{"formula": "Ag₃NO₃Se", "sg": "R3c", "case": "cobalt incorporated on the silver sublattice (Co_Ag), 1/12 substitution", "xc": "r²SCAN", "length of lattice vector a [angstrom]": 8.497, "lattice parameter c [angstrom]": 11.29, "mean distance between the dopant and its 2 nearest neighbours [angstrom]": 1.951, "atomic volume change ΔΩ/Ω0 [%]": -2.355}
{"formula": "PtNiSb4", "sg": "P2/m", "xc": "GGA-PBEsol", "remark": "without LO-TO splitting", "highest-frequency Γ mode without LO–TO splitting [1/cm]": 250}
{"formula": "YPt2Cu2", "sg": "I4/mmm", "case": "(100) surface, 5.6 Å film", "xc": "GGA-PBEsol", "remark": "doubtful", "density of states within about 0.2 eV of the Fermi energy [states/eV per atom]": 0.375}
{"formula": "ScCoNiGa", "sg": "F4̄3m", "case": "neutral scandium-on-cobalt antisite defect (Sc_Co), 32 atoms per supercell", "xc": "GGA-PBEsol", "density of states within about 0.4 eV of the Fermi energy [states/eV per atom]": 0.650, "spin polarization near the Fermi level [%]": 0.04, "net spin magnetic moment per cell [μB]": 4.927, "highest spin moment of any atom [μB]": 0.612}
{"formula": "Zr6CO2", "sg": "P-31m", "xc": "LDA", "density of states within about 0.2 eV of the Fermi energy [states/eV per atom]": 0.933}
{"formula": "L21 TiCu₂In", "case": "neutral copper-on-indium antisite defect (Cu_In), relative to the pure elements, supercell of 32 atoms", "xc": "PET-OMat-S (machine-learned potential)", "defect formation enthalpy ΔHf [eV]": 0.0}
{"formula": "Zr₂Fe₈SiGe₃", "sg": "Amm2", "xc": "MACE-MPA-0 (machine-learned potential)", "modulus of rigidity (Hill average) [GPa]": 45.73, "E_Hill [GPa]": 125.3, "highest phonon frequency at q = 0 for the cell used in the calculation [1/cm]": 359.7, "ΔE_mix vs. P42/mnm ZrFe₄Si₂ and P42/mnm ZrFe₄Ge₂ [meV atom⁻¹]": 2.385, "Voigt-Reuss-Hill Poisson ratio ν_VRH": 0.370, "polycrystalline P-wave velocity [km s⁻¹]": 5.352}
{"formula": "IrSiTe", "sg": "P2₁/c", "xc": "GGA-PBEsol", "remark": "without LO-TO splitting", "highest-frequency Γ mode without LO–TO splitting [1/cm]": 484}
{"formula": "LuO₂", "sg": "C2/m", "case": "(010) slab, film 7.1 angstroms in thickness", "xc": "TASK", "ionisation energy [eV]": 4.0}
{"formula": "Ta₄W₅", "sg": "P3̄m1", "case": "(101̄0) slab, film 11.7 angstroms in thickness", "xc": "GGA-PBEsol", "density of states within about 0.2 eV of the Fermi energy [states/eV per atom]": 0.817}
{"formula": "Ga₆PSb₄As", "sg": "C2", "xc": "HSE06", "heat of formation [eV per atom]": -0.3}
{"formula": "ZrIn3", "sg": "I4/mmm", "case": "(100) surface, 6.3 Å film", "xc": "MS-B86bl", "remark": "doubtful", "density of states within about 0.2 eV of the Fermi energy [states/eV per atom]": 0.798}
{"formula": "8H-ZnS", "sg": "P63mc", "case": "I substituting for S (site 4 of 4), 3.12% I", "xc": "r2SCANh", "remark": "doubtful", "calculated largest energy gap near the Fermi level [eV]": 2.071, "net spin magnetic moment per cell [μB]": 0.500, "highest spin moment of any atom [μB]": 0.041, "experiment": "undoped ZnS (8H, P63mc): band gap = 3.83 eV"}
{"formula": "WSSe", "sg": "Pnnm", "case": "2D sheet, 2 ML", "xc": "rev-vdW-DF2", "harmonic mean of the directional hole effective masses [m_e]": 1.192}
{"formula": "Li₃UO₄", "sg": "I4/mmm", "xc": "PBEsol+U+SOC", "calculated electronic band gap [eV]": 2.9}
{"formula": "La₂AuAl₇", "sg": "P4mm", "case": "gallium incorporated on the aluminum sublattice (Ga_Al) (site 2 of 5), 1/28 substitution", "xc": "r²SCAN", "density of states within about 0.4 eV of the Fermi energy [states/eV per atom]": 0.352}
{"formula": "Pt₅Cu", "sg": "C2/m", "case": "(110) slab, film 5.3 angstroms in thickness", "xc": "WC", "vacuum work function [eV]": 5.6}
{"formula": "BaNiGe2", "sg": "R-3m", "case": "(11-20) surface, 14.2 Å film", "xc": "GGA-PBEsol", "remark": "doubtful", "density of states within about 0.2 eV of the Fermi energy [states/eV per atom]": 0.666}
{"formula": "Sr₃Ag₈In₃", "sg": "C2/m", "case": "tin incorporated on the indium sublattice (Sn_In) (next to 6 Ag and 2 In), 1/6 substitution", "xc": "r²SCAN", "energy of substitution [eV]": 0.1}
{"formula": "LiNbO3-type magnesium titanium trioxide", "xc": "HSE06", "calculated largest energy gap near the Fermi level [eV]": 5.043, "calculated E_LUMO − E_HOMO [eV]": 5.043, "experiment": "MgTiO3 (geikielite, R-3): band gap = 3.7 eV"}
{"formula": "Nb₃Te₄", "sg": "P6₃/m", "xc": "TM", "density of states within about 0.4 eV of the Fermi energy [states/eV per atom]": 0.462}
{"formula": "Fe₃Ni₅", "sg": "Cmmm", "case": "zinc incorporated on the nickel sublattice (Zn_Ni) (site 2 of 3), 1/20 substitution", "xc": "GGA-PBEsol", "energy of substitution [eV]": 0.1}
{"formula": "CsLiTeBr4Cl2", "sg": "C2", "xc": "AM05", "heat of formation [eV per atom]": -1.1}
{"formula": "SrCaZn₂Sn₂", "sg": "P3m1", "xc": "PET-OMAD-S (machine-learned potential)", "lowest Γ-point phonon frequency excluding acoustic modes (imaginary reported as negative) [1/cm]": 81.78}
{"formula": "Mg₂PbS₃", "case": "film with its surfaces parallel to the (112̄0) planes, approximately 8 Å thick, indexed in the unit cell of the ordered structure", "xc": "HSE06", "E_vac − E_CBM [eV]": 2.9}
{"formula": "Hf₃Zr₂C₂N₃", "sg": "R3m", "case": "tantalum incorporated on the zirconium sublattice (Ta_Zr) (next to 6 N), 16.7% Ta substitution", "xc": "SOGGA", "density of states within about 0.4 eV of the Fermi energy [states/eV per atom]": 0.249}
{"formula": "Sn2GeTeSe3", "sg": "Cm", "xc": "PET-OMAD-S (machine-learned potential)", "modulus of rigidity (Hill average) [GPa]": 17.85, "E_Hill [GPa]": 47.21, "highest phonon frequency at q = 0 for the cell used in the calculation [1/cm]": 190.5, "ΔE_mix vs. C2/m Sn₂GeTe₄ and C2/m Sn₂GeSe₄ [meV atom⁻¹]": 8.290, "Voigt-Reuss-Hill Poisson ratio ν_VRH": 0.322, "polycrystalline P-wave velocity [km s⁻¹]": 3.331}
{"formula": "D024 TiPt₃", "case": "(0001) slab, film 4.5 angstroms in thickness", "xc": "HSEsol", "density of states within about 0.2 eV of the Fermi energy [states/eV per atom]": 0.773}
{"formula": "Sb₆S₄Te₅", "sg": "C2/m", "case": "2D sheet, 1L", "xc": "r2SCAN+D3(BJ)", "cleavage energy [J/m²]": 0.3}
{"formula": "Pr₂Ag₂O₅", "sg": "C2/m", "xc": "HSE06", "highest spin moment of any atom [μB]": 1.869}
{"formula": "Pt₂Ni₂Cu₅Al", "sg": "C2", "case": "(100) slab, film 4.2 angstroms in thickness", "xc": "HISS", "calculated electronic band gap [eV]": 0.0}
{"formula": "K₂PdSSe", "sg": "Cm", "xc": "MACE-MPA-0+D3(BJ) (machine-learned potential)", "modulus of rigidity (Hill average) [GPa]": 16.55, "E_Hill [GPa]": 42.62, "highest phonon frequency at q = 0 for the cell used in the calculation [1/cm]": 316.9, "Voigt-Reuss-Hill Poisson ratio ν_VRH": 0.288, "polycrystalline P-wave velocity [km s⁻¹]": 3.744, "transverse acoustic velocity vT in polycrystalline form [km s⁻¹]": 2.043}